Crystal, Symmetry, System, Method, Remark, Ionization potential [eV]
Lu2MoO6 (lutetium molybdenum oxide), I-42m, "(101) slab, 3.9 Å slab", DFT-HSE06, -, 7.7
Ga5P4As, I-4m2, "(100) slab, 7.8 Å slab", AM05, -, 5.0
Ga2Ti2O7 (gallium titanium oxide), P21/c, "(010) slab, 9.8 Å slab", HSEsol, -, 8.4
LiInSe2 (lithium indium selenide), R-3m, "(10-10) slab, 6.7 Å slab", HSEsol, -, 6.4
SiN2, Pa-3, "(001) slab, 11.1 Å slab", TASK, -, 5.9
InGa3AlSb5 (indium gallium aluminum antimonide), Cm, "(010) slab, 4.4 Å slab", DFT-r2SCAN, -, 5.1
CuWO4 (copper tungsten oxide), P21/c, "(001) slab, 5.3 Å slab", DFT-PBEsol, not the ground state, 7.0
HfMo2O8 (hafnium molybdenum oxide), P-3m1, "two-dimensional structure, 1 monolayer", DFT (LDA), -, 9.1
Hg2SeTe, Pmn21, "(110) slab, 12.0 Å slab", optB88-vdW, "doubtful: the cells may differ in a second way, such as a distortion that only some of them made, so their differences needn't come from the stated change", 5.2
CaS2C2O6F6, R-3, "two-dimensional structure, N = 2 layers", r²SCAN+D3(BJ), -, 8.3
TlCuZrSe3, Cmcm, "(110) surface, 11.0 Å film", HLE16, -, 6.2
MnTeMoO6, P21212, "two-dimensional structure, 1 monolayer", rVV10, not the ground state, 6.0
BaSrZr2O6 (barium strontium zirconium oxide), I-42m, "(100) slab, 11.6 Å slab", TPSS, -, 5.8
BaWN3 (barium tungsten nitride), C2/m, "(010) slab, 7.7 Å slab", TASK, -, 2.5
KNaRu2O6 (potassium sodium ruthenium oxide), C2/c, "(001) slab, 3.4 Å slab", DFT-HSE06, "not the ground state; doubtful: a missing or small moment may come from starting with too little spin, or none", 4.8
VNICl3, P-1, "two-dimensional structure, 1 monolayer", HSE06+D3, -, 7.4